## atomic Ni on Si-terminated NiSi$_{2}$(111) with 7.8 Si per nm² preadsorbed, surface cell area 1.15 nm²
rev-vdW-DF2 results
nearest-neighbour Ni_ads–Si_surf distance: 2.21 Å
shortest bond between an Ni atom of the adsorbate and an Ni atom of the surface: 2.57 Å

## Ni(acac)2 adsorbed on Ni/Si-terminated NiSi(111) precovered with 7.8 Ni per nm², 1.54 nm² cell, acac: acetylacetonate
rev-vdW-DF2 results
nearest-neighbour Ni_ads–Si_surf distance: 2.73 Å
shortest bond between an Ni atom of the adsorbate and an Ni atom of the surface: 2.75 Å
nearest-neighbour C_ads–Ni_surf distance: 2.08 Å
nearest-neighbour O_ads–Ni_surf distance: 1.99 Å
d$_{max}$(C-C) within the adsorbate: 1.50 Å
maximum Ni-O bond length within the adsorbate: 1.87 Å